{"compound": "Cu₂Ga₂MgTi", "space_group": "P3̄m1", "system": "in the MgScCu₂Ga₂ lattice", "method": "r2SCAN+D3(BJ)-ATM+SOC", "density of states within about 0.2 eV of the Fermi level [states/eV per atom]": 0.325}
{"compound": "CuGeSr", "space_group": "P6₃/mmc", "method": "PET-MAD-S 1.6 (machine-learned potential)", "volume [Å³ per atom]": 23}
{"compound": "Nb₄NiPd₃Ta₄", "space_group": "I4mm", "method": "MACE-MPA-0 (machine-learned potential)", "energy of formation [eV per atom]": -0.2}
{"compound": "Mo₂SSe₂Te", "space_group": "P3m1", "method": "DFT (LDA)", "remark": "doubtful: it includes the strain energy of another functional's geometry", "energy of formation [eV per atom]": -0.5}